With rev-vdW-DF2//r²SCAN+rVV10, we obtain for diethyl disulfide adsorbed on Ru (0001), bare (supercell area of 1.01 nm²) (remark: this method missed its lab check on desorption) a molecular ΔE_ads (negative for binding) of -0.65 eV.

Calculations on alpha-GaN with r²SCAN yield a phonon f_max of 22.0 THz, an orientation-averaged slow shear wave velocity of 4.06 km/s, a directionally averaged fast transverse sound velocity of 4.36 km/s and a directionally averaged longitudinal sound velocity of 7.63 km/s.

Calculations on off-center O on the Si site in LuSi in Cmcm with PBEsol + defect scattering theory (remark: not checked against measurements; another form has nearly the same energy) yield an orientationally averaged specific residual resistivity (dilute limit) of 49.9 μΩ cm per at.%.

Calculations on a self-supporting film (orientation (111), thickness 1 nm) of Co in Fm-3m (conduction along [10-1] at 300 K, 5 atomic planes thick) with RPBE on rescaled PBEsol geometries (remark: not checked against measurements; a lower magnetic state may have been missed) yield a conductance per unit width in the ballistic limit (Fermi energy shifted by -0.2 eV) of 15.4 G₀/nm, a conductance per unit width in the ballistic limit (Fermi energy shifted by -0.1 eV) of 15.1 G₀/nm, a conductance per unit width in the ballistic limit (Fermi energy shifted by +0.1 eV) of 17.3 G₀/nm and a conductance per unit width in the ballistic limit (Fermi energy shifted by +0.2 eV) of 16.6 G₀/nm.

With r²SCAN ΔSCF, we obtain for a Ga atom (with a share of the trapped electrons; neighbours O at 1.85, 2.04 and 2.09 Å; nearest metal Zn at 2.61 Å; 1.56 Å from the defect) at an O vacancy holding one H (charge -1; as H on metal; the missing O was bonded to 2 Ga and 1 Zn; nearest metals Ga at 1.6 Å, Zn at 1.7 Å, Ga at 2.1 Å, Ga at 3.1 Å and Zn at 3.5 Å) in amorphous phase of InGaZnO₄ (3 K/ps quench) (remark: not checked against measurements; a learned potential made the glass; it may ionize in a larger cell; metals trap two of the electrons, and in HSE06 such forms are almost never as stable as charge +1; without the cell's charged background, about 0.2 eV higher per unit of positive charge) a ΔE_B(Ga 2p) with respect to the pristine-film Ga average of -0.54 eV.

With r²SCAN, we obtain for a free-standing 0.64 nm thick (110) film of IrAl in Pm-3m (3 atomic layers, with 7.9 N atoms/nm² adsorbed in an ordered layer on the top face, 300 K, current along [1-10]) (remark: not checked against measurements; the adsorbed layer is unstable against desorbing as molecules) a ballistic Landauer conductance per width of 5.61 G₀/nm, an area-specific ballistic conductance G_bal/A of 0.685 ×10¹⁵ S/m², a ratio of ballistic conductance per cross-sectional area to that of the bulk of 2.24, a conductivity relative to bulk at the same constant relaxation time of 1.27 and a ballistic conductance relative to the clean film along the same crystal direction of 0.809.

With r²SCAN, we obtain for a Ga atom (neighbours O at 1.82, 1.84, 2.05 and 2.07 Å; H at 1.68 Å; nearest metal Ga at 2.97 Å; 1.68 Å from the defect) at an O vacancy holding one H (charge -1; as H on metal; the missing O was bonded to 3 Ga; nearest metals Ga at 1.8 Å, Ga at 1.9 Å, Ga at 2.2 Å, Ga at 3.3 Å and Ga at 3.9 Å) in In-Ga-O in the amorphous phase (In:Ga at. ratio 1:5) (remark: such values missed their lab check; a learned potential made the glass; metals trap two of the electrons, and in HSE06 such forms are almost never as stable as charge +1) a ⁷¹Ga QCC (C_Q) of -16.8 MHz and a η_Q of 0.59.

Calculations on the surface reaction CCH₂CHCCCH₂CHC* + O* ⟶ CCHCH₂CCCHCHC* + OH* on the Ir(111) slab with optB88-vdW//rev-vdW-DF2 (remark: the same calculation in rev-vdW-DF2 missed its lab check) yield an E_TS − E_IS, with the reactants adsorbed separately as the initial state of 1.18 eV.